optB86b-vdW run on Mg6NiPtPd4 (I4/mmm) finished: ΔE_f = -0.7 eV per atom
PET-MAD-S 1.6 (machine-learned potential) run on Al4AsSbBi2 (P2/m), at 1 GPa finished: mean atomic volume = 23 A^3/atom
SG4 run on LuAlSi2 (P-3m1) finished: ΔE_f = -0.4 eV per atom
DFT (PBEsol) run on CsSrTlI6 (P312) finished: G_VRH = 1.72 GPa, E_Hill = 4.77 GPa, single-crystal elastic constant C11 = 14.20 GPa, single-crystal elastic constant C12 = 10.81 GPa, single-crystal elastic constant C13 = 6.47 GPa